[HSE06-D3(BJ)//r²SCAN+rVV10] bare amorphous HfO2, etch step *HfBr3 + HBr(g) → *HfBr3-Br + H (on 1 O) (HBr splitting its H-Br bond; once the site has reacted with 3 HBr), 1.19 nm² cell (remark: not checked against measurements; a higher saddle may lie on the way; a lower path may exist; a surface atom is also pulled from its site; one patch of a glass that a learned potential made; other bonds change too; the product isn't quite the equation's; the saddle covers only a later part of the step; the saddle covers only part of the step; the saddle may be that of another motion): barrier height for the reverse reaction = 0.82 eV
[rev-vdW-DF2] α-cristobalite SiO2(101) with 4.9 single silanols per nm², band of the Si-O stretch of OH bonded to Si (mixed with the motion of the slab's own bonds; one mode per cell) at the reacting site after the step O-Hf(C5H5)(NMe2)2* → O-HfH(C5H5)(NMe2)* + MeN=CH2 (earlier: HfCp(NMe2)3 binds at O-H and loses NMe2 as HNMe2), 1.6 nm² cell (remark: such values missed their lab check in r2SCAN+rVV10; the product may have lower forms): wave number (harmonic) = 882 1/cm
[PBEsol] α-Al2O3 in R-3c, Er on Al's site, neutral: Er–O interatomic distance (3 closest O neighbours) = 2.05 Å, Er–O bond-stretching force constant (3 nearest O neighbours) = 15.4 eV/Å², interatomic distance r between Er and its 4th–6th closest O atoms = 2.26 Å, Er–O stretching force constant for the 4th to 6th nearest O atoms = 3.7 eV/Å²
[rev-vdW-DF2] the reaction CCN* → CN* + C* on Al/Rh-terminated RhAl(110) (remark: the surface itself rearranges; a lower path, on which other bonds change too, may exist): carbon–carbon distance in the transition structure (bond being broken) = 1.99 Å, magnitude of the imaginary vibrational wavenumber at the saddle point, slab kept rigid = 253 1/cm, net QTAIM charge on the adsorbate in the transition state = -1.27 e, zero-point energy correction to the forward activation energy = -0.06 eV
[ωB97X-D3(BJ)] gaseous As(OMe)⁺, doublet, cation of: methoxoarsenic: r(As-O) = 1.662 Å
[r²SCAN ΔSCF] amorphous In-Ga-Zn-O (In:Ga:Zn = 1:1:2), In atom (neighbours O at 2.05, 2.07, 2.17, 2.20 and 2.22 Å; nearest metal Zn at 2.92 Å; 2.39 Å from the defect) at an O vacancy (charge +2; the missing O was bonded to 1 In and 3 Zn; nearest metals Zn at 2.0 Å, Zn at 2.0 Å, Zn at 2.3 Å, In at 2.4 Å and In at 3.3 Å) (remark: not checked against measurements; a learned potential made the glass; includes a lasting rearrangement of the glass; without the cell's charged background, about 0.2 eV higher per unit of positive charge): In 3d core-level binding energy shift relative to the In average in the defect-free film = 0.45 eV
[r²SCAN] O-site vacancy in an amorphous InGaZnO₄ model cooled at 270 K/ps, sample #5 (168 atoms), Fermi level at the CBM, relative to ½O₂ (remark: a learned potential made the glass; not checked against measurements): ΔE_f of the most stable configuration among the sites, q = 0 = 2.28 eV
[ωB97M-V//ωB97X-D3(BJ)] gas-phase oxidative addition Ru(C2H5)Cp(CO) + SiH2Cl2 → RuH(SiHCl2)(C2H5)Cp(CO): Eckart-barrier tunneling enhancement factor at the highest saddle point at 100 °C = 1, Eckart-barrier tunneling enhancement factor at the highest saddle point at 200 °C = 1, Eckart-barrier tunneling enhancement factor at the highest saddle point at 300 °C = 1, Eckart-barrier tunneling enhancement factor at the highest saddle point at 400 °C = 1
[ωB97M-V//ωB97X-D3(BJ)] the gas-phase dissociation TiCp(NMe2)⁺ (rearranged) → TiCp⁺ + NMe2 (remark: not checked against measurements): ΔE_diss(0 K) = 3.47 eV
[LDA] rutile TiO2, (111) film at -2% biaxial strain, space group C2/m, the ideal rutile cell's axes a ≤ b (remark: not checked against measurements; functionals disagree on whether it's polar; undoped rutile TiO2 comes out much too soft): ionic polarisation using formal charges = 0.0 μC/cm²
[DD-PBE0 on r²SCAN geometries] an extra Ni atom in amorphous Si3N4, mean over cells' lowest sites (remark: not checked against measurements; a learned potential made the glass; the guest binds to a flaw of the glass in some cells): double donor level (2+/+) above E_v = 1.55 eV, donor level (+/0) above E_v = 2.58 eV
[B2GP-PLYP-D3(BJ)//ωB97X-D3(BJ)] gas-phase dissociative electron attachment e⁻ + PhNHMe → C7H8N⁻ (SMILES C[N]c1ccccc1) + H, parent molecule: N-methylaniline (remark: not checked against measurements): thermochemical threshold E_th(0 K) = 2.17 eV
[scalar-relativistic r²SCAN] potassium–gold neutral-atom pair in isolation, lowest of the calculated electronic states: HOMO energy at 1.3 Å = -3.45 eV, HOMO energy at 1.4 Å = -3.43 eV, HOMO energy at 1.5 Å = -3.47 eV, HOMO energy at 1.6 Å = -3.57 eV, HOMO energy at 1.8 Å = -3.88 eV, HOMO energy at 2 Å = -4.21 eV
[PBEsol] hydroxylated monoclinic ZrO2(-111), with 4.5 bridging OH per nm², band of the antisymmetric Mo-O stretch of O bonded to Mo and Zr (2 modes per cell) at the reacting site after the step O-H* + MoO2Cl2 → O-MoO2Cl* + HCl, 1.3 nm² cell (remark: such values missed their lab check in r2SCAN+rVV10; the product may have lower forms): mean harmonic wavenumber weighted by IR intensity = 807 1/cm
[r²SCAN+rVV10//rev-vdW-DF2] conversion of adsorbed Ni(tmeda)Cl₂ and adsorbed Al(CH₃)₃ to adsorbed Ni(tmeda)Cl and adsorbed Al(CH₃)₃Cl on the Al/Ni termination of NiAl(110), tmeda: tetramethylethylenediamine (remark: the same calculation in rev-vdW-DF2 missed its lab check; close to its periodic image, so may depend on the cell's size; the path may rise further; only an estimate, as no saddle converged; further bonds break past the saddle): transition-state energy relative to the separately adsorbed reactants = 0.28 eV
[RPBE//rev-vdW-DF2] the reaction Ru(CH2CHCHCH2)(PhEt)* → Ru(CH2CHCHCH2)* + PhEt* on Ru(0001) precovered with 10.1 H per nm², 1.59 nm² cell, PhEt: ethylbenzene (remark: the barrier may be far too high, as the path may not begin at the reactant's lowest pose; the search may have missed a lower arrangement of the layer): activation barrier relative to the adsorbed reactant = 0.58 eV, TS energy vs. gas-phase reactant = 0.60 eV
[r²SCAN-D4//PBE0-D3(BJ)] gaseous Mn(C5Me5)2: energy of the sextet relative to the doublet = 76.3 kJ/mol
[PBEsol + Boltzmann transport with a constant mean free path] tetragonal molybdenum monoboride, r2SCAN lattice parameters and atomic positions (remark: the same calculation in r2SCAN missed its lab check): ordinary Hall coefficient R_0 at 295 K in a weak field parallel to a (negative for electron-like carriers) = -1.57 ×10⁻¹⁰ m³/C, low-field ordinary Hall coefficient R_H at 295 K for B ∥ c = -0.829 ×10⁻¹⁰ m³/C, directionally averaged low-field Hall coefficient R_0 at T = 295 K = -1.32 ×10⁻¹⁰ m³/C
[transition-state theory on optB88-vdW//r²SCAN+rVV10] native copper oxide modeled as Cu₂O(100) with 5.6 bridging OH nm⁻², reaction Hf(OtBu)4 → Hf(OtBu)3* + OtBu* (with further changes of bonds; Hf(OtBu)4 = tetrakis(tert-butoxo)hafnium), 1.43 nm² surface unit cell, gas-phase pressure of 10 Pa (remark: r2SCAN+rVV10 missed its lab check on sticking probabilities; crowded by its periodic images; includes a rearrangement of the surface; other bonds change too; the product can fall back, so it assumes a further step that takes 1 s; with estimated vibrations): log10 of net reaction events per site per second at 150 °C, disregarding competing reactions = -1.2, log10 of net reaction events per site per second at 250 °C, disregarding competing reactions = -4.6, log10 of net reaction events per site per second at 350 °C, disregarding competing reactions = -7.0, log10 of net reaction events per site per second at 450 °C, disregarding competing reactions = -8.6
[r²SCAN + transition-state theory with r²SCAN vibrations] tantalum disilicide in P6₂22, No. 180, vacant Si site (VSi) (remark: this method missed its lab check on diffusion in compounds): base-10 logarithm of the c-axis defect diffusivity in cm²/s at 300 °C = -10.1
[r²SCAN + T-matrix and Boltzmann transport] c-silicon, substitutional Nb atom (NbSi), q = -1, S = 2/2, without phonon–carrier scattering, n_def = 1×10²⁰ cm⁻³ (remark: this method missed its lab check on dopants that give free carriers; leaves out scattering by the defect's spin or reorientation): κ_lat at room temperature with the defects modeled as pure mass disorder = 88.9 W/mK, κ_lat at room temperature with the defect modeled as a pure force-constant perturbation = 91.8 W/mK
[transition-state theory on rev-vdW-DF2//r²SCAN+rVV10] bare Mo(110), reaction [C6H5N]H* + MoOF4 → [C6H5N]MoOF3* + HF at a full inhibitor layer of aniline (bound by aniline → C6H6N* + ½ H2; 2.6 per nm²), 1.54 nm² cell, gas at 10 Pa (remark: not checked against measurements; each molecule is taken to wait as the bound ion; its electronic state is in doubt; the adsorbed precursor is ionized, so this holds only at about one per cell; with estimated vibrations): Arrhenius activation energy referenced to the adsorbed state at 400 °C = 1.89 eV, log10[k(400 °C)/s⁻¹] for the adsorbed precursor state reacting = -2.2
[scalar-relativistic r²SCAN] an isolated pair of neutral Kr and Te atoms, lowest electronic state found: energy of the second-lowest electron configuration found relative to the lowest at r = 0.35 Å = 0.36 eV, energy of the second-lowest electron configuration found relative to the lowest at r = 0.4 Å = 0.68 eV, energy of the second-lowest electron configuration found relative to the lowest at r = 0.45 Å = 0.38 eV, energy of the second-lowest electron configuration found relative to the lowest at r = 0.5 Å = 0.03 eV, energy of the second-lowest electron configuration found relative to the lowest at r = 0.7 Å = 0.36 eV, energy of the second-lowest electron configuration found relative to the lowest at r = 2.4 Å = 0.77 eV
[HSE06] regular Si-Si bond with added H near the interface of Si4O5N2 on Si(001), Si side of interface 1, d = 1.0 Å (remark: one site in one model; the passivant doesn't stay bonded at the defect): M_tot (spin) for charge state +1 = 0.00 μ_B, nearest-neighbour distance of the H atom (H–N), q = +1 = 1.034 Å, IAO partial charge on H (charge state +1) = 0.33 e